compound, space group, case, lab value, functional, remark, result
MgLu, Pm-3m, on the lattice of MgDy, -, PBEsol, without LO-TO splitting, top zone-centre optical mode 206 cm^-1
fluorite-type SiO2, -, -, SiO2 (phase not stated): band gap 9.0 eV (indirect), HSE06@PBE, -, computed electronic band gap 3.64 eV
In3Al3P4As2, Cm, "under biaxial strain of +1.6% in the (010) plane, other dimensions fixed", -, HSE06@PBE, -, computed smallest direct gap 1.900 eV
Al8P7As, Pmm2, -, -, PBEsol, doubtful, effective mass of electrons 0.31 m₀